Li2MnF6 (P-3m1) / r²SCAN+U / 3d orbital population per Mn atom (occupied states): 4.6 / occupied Mn 3d band center relative to the valence band maximum: -3.52 eV / 2p orbital population per F atom (occupied states): 5.6 / occupied F 2p band center relative to the valence band maximum: -2.05 eV
ordered PdIn0.25Al0.75 (R3, rhombohedral) / DFT-r2SCAN / reflectivity at 450 nm: 51 % / reflectivity at 550 nm: 47 % / reflectivity at 633 nm: 56 % / reflectivity at 650 nm: 56 %
CdNi(SO4)2 (P-3m1, trigonal) / r²SCAN+U / net magnetic moment μ: 0.00 μ_B/atom
Y6AgS5 (C2/m) / DFT-r2SCAN / interband imaginary permittivity ε″ at 3 eV: 2.9 / interband imaginary permittivity ε″ at 5 eV: 3.6